Calculated properties

Task: estimate the ωB97M-V//ωB97X-D3(BJ) result for the gas-phase dissociation Cu(acac)(SMe2)⁺ → Cu(SMe2)⁺ + acac (acac: acetylacetonato) (remark: not checked against measurements; the double hybrid and the other functionals disagree).
Answer: dissociation energy at 0 K 2.99 eV

Q: What does PBEsol ΔSCF on HSE06 geometries give for an O atom (bonded to 4 Al at 1.85 to 1.98 Å; 4.0 Å from the defect's centre; 1.1 Å into the amorphous Al2O3 from the interface) at an O vacancy (charge +2; 5.1 Å into the amorphous Al2O3 from the interface) in a stack of amorphous InGaZnO<sub>4</sub> with an amorphous Al<sub>2</sub>O<sub>3</sub> overlayer (remark: atoms' shifts narrowly missed their lab check; one small model of the interface; includes a wider rearrangement of the stack; the band offset between the layers probably has the wrong sign)?
A: The final-state (screening) part of the O 1s shift (relative to the mean line inside the amorphous InGaZnO4 without the defect) is 1.32 eV.

Task: estimate the r2SCAN+rVV10 result for the reaction Hf(MeCp)2Me(OMe) → Hf(MeCp)2(OMe)* + Me* (Hf(MeCp)2Me(OMe) = methoxo(methyl)bis(methylcyclopentadienyl)hafnium) at a full inhibitor layer of ethanol (bound by EtOH → C2H5O* + ½ H2; 6.7 per nm²) on clean tungsten (110) surface (1.48 nm² supercell) (remark: an unconfirmed saddle; the inhibitors move aside, over an unknown barrier).
Answer: reacting Hf-C distance at the transition state 3.44 Å and reacting C-W distance at the transition state 3.56 Å

Q: What does rev-vdW-DF2 give for In substituting for one Ir atom at a depth of 0.8 Å in Si-terminated IrSi(011) (indexed with b < a < c, In off-site after relaxation)?
A: The height of In above the clean surface's top atoms is 0.97 Å, the displacement of In from the lattice site is 1.92 Å, the distance from In to the nearest Ir is 2.77 Å, the distance from In to the nearest Si is 2.88 Å, the Bader charge of In is 0.46 e and the largest displacement of a host atom is 0.25 Å.

Task: estimate the HSE06 result for wurtzite AlN co-doped with Ca (16.7% of cation sites) and Sn (16.7% of cation sites) (fully relaxed Al<sub>32</sub>Ca<sub>8</sub>Sn<sub>8</sub>N<sub>48</sub> supercell, one special quasi-random structure).
Answer: static permittivity perpendicular to c (at fixed strain) 9.25 and static permittivity along c (at fixed strain) 11.01

Q: What does ωB97X-D3(BJ) give for gaseous NbOCl3⁻ (doublet, anion of: trichlorooxoniobium)?
A: The lowest Hirshfeld spin population on one Cl atom is 0.03 and the highest Hirshfeld spin population on one Cl atom is 0.08.

Q: What does r2SCAN give for an oxygen vacancy adjacent to nitrogen at the oxygen position in monoclinic ZrO<sub>2</sub> in P2<sub>1</sub>/c (charge state +1, at two O sites coordinated by 3 Zr at 2.05–2.16 Å and 4 Zr at 2.15–2.27 Å, respectively) (remark: such values missed their lab check)?
A: The initial-state O 1s binding-energy shift from the perfect crystal (one atom 3.3 Å from the defect's centre) is 0.24 eV, the initial-state O 1s binding-energy shift from the perfect crystal (one atom 3.4 Å from the defect's centre) is 0.29 eV, the initial-state O 1s binding-energy shift from the perfect crystal (one atom 3.9 Å from the defect's centre) is 0.43 eV, the initial-state O 1s binding-energy shift from the perfect crystal (one atom 4.0 Å from the defect's centre) is 0.30 eV, the initial-state O 1s binding-energy shift from the perfect crystal (one atom 5.0 Å from the defect's centre) is 0.50 eV and the initial-state O 1s binding-energy shift from the perfect crystal (one atom 5.2 Å from the defect's centre) is 0.36 eV.

Task: estimate the PBEsol result for the Σ65 (970)[001] symmetric tilt grain boundary in bcc Mo (remark: not checked against measurements).
Answer: work of separation 5.09 J/m²

Q: What does B2GP-PLYP-D3(BJ)//ωB97X-D3(BJ) give for the gas-phase dissociative ionization e⁻ + NbOF3 → NbOF2 + F⁺ + 2 e⁻ (remark: not checked against measurements)?
A: The thermochemical threshold energy at 0 K is 23.59 eV.

Q: What does TASK give for oxygen vacancy (V_O) close to the interface between amorphous HfO<sub>2</sub> and amorphous In<sub>3</sub>GaZn<sub>2</sub>O<sub>8</sub> (within non-crystalline In<sub>3</sub>GaZn<sub>2</sub>O<sub>8</sub>, 6.4 Å from interface no. 1) (remark: one site in one model; the glass itself may hold the carrier; a lower structure may be missing; the same calculation in HSE06 missed its lab check)?
A: The transition level above valence band of amorphous In3GaZn2O8 (+2/0) is 1.86 eV.

Task: estimate the PBE0-D3(BJ)//ωB97X-D3(BJ) result for the gas-phase dissociative ionization e⁻ + Rh(NH2)(chd) → Rh(chd)⁺ + NH2 + 2 e⁻ (chd: 1,3-cyclohexadiene) (remark: not checked against measurements).
Answer: thermochemical threshold energy at 0 K 9.27 eV

Q: What does transition-state theory on r2SCAN-D4//PBE0-D3(BJ) give for the gas-phase reaction Hf(OEt)4 + H2S → Hf(OEt)3(SH) + EtOH (remark: not checked against measurements; the saddle lies below the separated products; the barrier from the reactants' complex may be much higher)?
A: The log10 of the rate per molecule in s⁻¹ under 100 Pa of the co-reactant (200 °C) is 1.1, the log10 of the rate per molecule in s⁻¹ under 100 Pa of the co-reactant (300 °C) is 1.1 and the log10 of the rate per molecule in s⁻¹ under 100 Pa of the co-reactant (400 °C) is 1.1.

Q: What does scalar-relativistic r2SCAN give for a pair of neutral H and Sb atoms in vacuum (lowest-lying state found, unrestricted orbitals)?
A: The net number of unpaired spins (1.2 Å apart) is 2, the net number of unpaired spins (1.3 Å apart) is 2 and the net number of unpaired spins (1.4 Å apart) is 2.

Task: estimate the B3LYP-D4/C-PCM with no outer waters result for aqueous [NbOF(OH)3(H2O)]⁻ (distorted octahedral, singlet).
Answer: O-H bond length of the most positive H 0.970 Å, zero-point energy 173.6 kJ/mol and coordination number of Nb 6

Q: What does HSE06 give for lithium at the germanium position in zinc-blende Ge<sub>0.5</sub>Si<sub>0.5</sub> (remark: not converged with the cell's size; may be too deep; a charge may not be stable)?
A: The transition level above valence band (0/-1) is 0.20 eV and the transition level below conduction band (0/-1) is 0.89 eV.

Task: estimate the scalar-relativistic r2SCAN result for a pair of neutral Te and Hg atoms in vacuum (lowest-energy state found, zero impact parameter, as a function of c.m. collision energy) (remark: not checked against measurements).
Answer: distance of closest approach (at 1000 eV) 0.776 Å and distance of closest approach (at 3000 eV) 0.570 Å

Task: estimate the LAK + Landauer transport result for the CsCl-type NiAl(110) / about 10 Å of melt-quenched Ta2N / CsCl-type NiAl(110) junction (lowest total energy among 3 small samples, stack order bottom → top, close-packed rows aligned parallel) (remark: the same calculation in r2SCAN missed its lab check on sharp joins of pure metals; a learned potential made the glass; the film is partly ordered).
Answer: specific resistance 3.60 fΩ m², mean electron reflection probability 78.6 % and Landauer conductance per area 0.2186 ×10¹⁵ S/m²

Q: What does r2SCAN-D4//ωB97X-D3(BJ) give for gaseous SCl3 (name: sulfur trichloride) (remark: this method's mean absolute error is over its lab check's limit)?
A: The adiabatic electron affinity is 3.69 eV.

Q: What does LAK on r2SCAN geometries give for an O atom (neighbours Zn at 1.98 Å (which has 4 O), In at 2.08 Å (5 O), In at 2.14 Å (6 O); 3.71 Å from the defect) at an O vacancy holding one H (charge 0; as H on metal; the missing O was bonded to 3 Ga; nearest metals Ga at 1.8 Å, Ga at 2.0 Å, Ga at 2.3 Å, In at 2.9 Å and Zn at 3.1 Å) in amorphous oxide with a metal composition of In:Ga:Zn = 1:4:1 (remark: not checked against measurements; a learned potential made the glass; the structure isn't a minimum in HSE06; this form is never the stable one in HSE06)?
A: The isotropic ¹⁷O hyperfine coupling is -65.8 MHz, the principal ¹⁷O hyperfine value (smallest in size) is -51.6 MHz, the principal ¹⁷O hyperfine value (middle in size) is -51.7 MHz and the principal ¹⁷O hyperfine value (largest in size) is -94.1 MHz.

Task: estimate the RPBE at r2SCAN's lattice result for hydrogen at an interstitial site adjacent to hafnium at the aluminum position in alpha-Al<sub>2</sub>O<sub>3</sub> (charge 0, C3 symmetry, local vibrational mode: the highest of 2, mainly a stretch of Hf-H).
Answer: harmonic wavenumber 2330 cm-1

Q: What does HSE06-D3(BJ)//r2SCAN+rVV10 give for the reaction Hf* + 4 F* + 2 Hacnac(g) → Hf vacancy + HfF2(acnac)2(g) + 2 HF(g) (acnac = 4-iminopent-2-en-2-olate) at a top Hf atom (originally bonded to 6 F) on HfF4(100) (1.52 nm² cell) (remark: r2SCAN+rVV10 missed its lab check on which materials etch)?
A: The overall reaction energy per atom removed is 2.97 eV.

Task: estimate the r2SCAN + T-matrix and Boltzmann transport result for magnesium at an interstitial site in zinc-blende GaAs in F-43m (+2 charge state, 1 × 10²⁰ defects per cm³, excluding phonon scattering by free carriers) (remark: this method missed its lab check on dopants that give free carriers; the defect's scattering is probably a little low).
Answer: mean phonon-defect scattering rate from the force-constant change alone (0.5 THz) 0.0054 ns⁻¹, mean phonon-defect scattering rate from the force-constant change alone (1 THz) 0.13 ns⁻¹, mean phonon-defect scattering rate from the force-constant change alone (1.5 THz) 1.3 ns⁻¹, mean phonon-defect scattering rate from the force-constant change alone (2 THz) 21 ns⁻¹, mean phonon-defect scattering rate from the force-constant change alone (3 THz) 59 ns⁻¹ and mean phonon-defect scattering rate from the force-constant change alone (4 THz) 52 ns⁻¹

Q: What does r2SCAN+rVV10//rev-vdW-DF2 give for the reaction COH* → OH* + C* on Al/Ir-terminated IrAl(110) (remark: the same calculation in rev-vdW-DF2 missed its lab check)?
A: The activation barrier from the adsorbed reactant is 1.10 eV.

Task: estimate the harmonic transition-state theory on optB88-vdW//rev-vdW-DF2 result for the reaction CCN* → CN* + C* on Al/Rh-terminated RhAl(110) (remark: the same calculation in rev-vdW-DF2 missed its lab check on barriers; the surface itself rearranges; a lower path, on which other bonds change too, may exist).
Answer: log10 of the forward rate constant in s⁻¹ (200 °C) -4.2, log10 of the forward rate constant in s⁻¹ (300 °C) -1.2, log10 of the forward rate constant in s⁻¹ (400 °C) 0.9 and log10 of the backward rate constant in s⁻¹ (300 °C, per site at unit coverages) 2.0